{"formula": "orthorhombic LuNiGa₂", "sg": "Cmcm", "xc": "r2SCAN", "net magnetic moment [μB/atom]": 0.0}
{"formula": "MgHf2OsIr2", "sg": "P4/mmm", "xc": "r2SCAN", "net magnetic moment [μB/atom]": 0.0}
{"formula": "CrVO4-type InPO4", "sg": "Cmcm", "xc": "optB86b-vdW", "net magnetic moment [μB/atom]": 0.0}
{"formula": "monoclinic RbNbOI₄", "sg": "C2", "xc": "rev-vdW-DF2", "net magnetic moment [μB/atom]": 0.0}
{"formula": "Sr3Ca3P2N2", "sg": "R32", "xc": "PBEsol", "net magnetic moment [μB/atom]": 0.0}
{"formula": "ilmenite CoMnO₃", "xc": "r2SCAN+U", "net magnetic moment [μB/atom]": 0.0, "experiment": "saturation moment per atom 0.14 μB (ilmenite, approximate, per formula unit)"}
{"formula": "tetragonal CaZrN₂", "sg": "I4₁/amd", "xc": "r2SCAN", "net magnetic moment [μB/atom]": 0.0}
{"formula": "monoclinic Li₃Cu₂SbO₆", "sg": "C2/m", "xc": "r2SCAN", "net magnetic moment [μB/atom]": 0.0}
{"formula": "ReAlSi", "sg": "I4mm", "xc": "r2SCAN+rVV10", "net magnetic moment [μB/atom]": 0.0}
{"formula": "tetragonal MgRhH", "sg": "I4/mmm", "xc": "r2SCAN+rVV10", "net magnetic moment [μB/atom]": 0.0}
{"formula": "trigonal Ir₃Pt₄Cu₂", "sg": "P3̄m1", "xc": "r2SCAN+rVV10", "net magnetic moment [μB/atom]": 0.0}
{"formula": "rhombohedral Ba₂ThSnO₆", "sg": "R3̄", "xc": "r2SCAN", "net magnetic moment [μB/atom]": 0.0}
{"formula": "triclinic SrS₇O₂₂", "sg": "P1", "xc": "r2SCAN+rVV10", "net magnetic moment [μB/atom]": 0.0}
{"formula": "orthorhombic ThBC", "sg": "Cmcm", "xc": "PBE", "net magnetic moment [μB/atom]": 0.0}
{"formula": "trigonal MgZn₂O₃", "sg": "P3̄m1", "xc": "HSE06", "net magnetic moment [μB/atom]": 0.0}
{"formula": "Cs2SeS", "sg": "Imm2", "xc": "r2SCAN+rVV10", "net magnetic moment [μB/atom]": 0.0}
{"formula": "Dy2O2Te", "sg": "C2/c", "xc": "r2SCAN", "remark": "4f moments left out", "net magnetic moment [μB/atom]": 0.0}
{"formula": "orthorhombic CrSiB", "sg": "Cmcm", "xc": "r2SCAN", "net magnetic moment [μB/atom]": 0.0}
{"formula": "orthorhombic YTe₅", "sg": "Cmcm", "xc": "r2SCAN+rVV10", "net magnetic moment [μB/atom]": 0.0}
{"formula": "tetragonal PmCuOSe", "sg": "P4/nmm", "xc": "r2SCAN", "remark": "4f moments left out", "net magnetic moment [μB/atom]": 0.0}
{"formula": "hexagonal potassium metal (K)", "sg": "P6₃/mmc", "xc": "r2SCAN", "net magnetic moment [μB/atom]": 0.0}
{"formula": "cubic perovskite barium lithium fluoride", "xc": "r2SCAN+rVV10", "net magnetic moment [μB/atom]": 0.0}
{"formula": "rhombohedral Ca₄O₃", "sg": "R3̄m", "xc": "r2SCAN+rVV10", "net magnetic moment [μB/atom]": 0.0}
{"formula": "monoclinic Cs₃AuTe₂", "sg": "C2/c", "xc": "r2SCAN+rVV10", "net magnetic moment [μB/atom]": 0.0}
{"formula": "hexagonal ThRhP", "sg": "P6₃/mmc", "xc": "r2SCAN", "net magnetic moment [μB/atom]": 0.0}
{"formula": "orthorhombic YSeI", "sg": "Pmmn", "xc": "PBE", "net magnetic moment [μB/atom]": 0.0}
{"formula": "tetragonal erbium orthotantalate (ErTaO₄)", "sg": "I4₁/amd", "xc": "r2SCAN", "remark": "4f moments left out", "net magnetic moment [μB/atom]": 0.0}
{"formula": "Li8GeO6", "sg": "R-3", "xc": "HSE06", "net magnetic moment [μB/atom]": 0.0}
{"formula": "PbHfO3", "sg": "P4mm", "xc": "r2SCAN", "net magnetic moment [μB/atom]": 0.0}
{"formula": "hexagonal CdTaS₂", "sg": "P6₃/mmc", "xc": "PBEsol", "net magnetic moment [μB/atom]": 0.0}
{"formula": "cubic Pt₇Ag", "sg": "Fm3̄m", "xc": "r2SCAN", "net magnetic moment [μB/atom]": 0.0}
{"formula": "Ta7Ga", "sg": "Pm-3", "xc": "PBEsol", "net magnetic moment [μB/atom]": 0.0}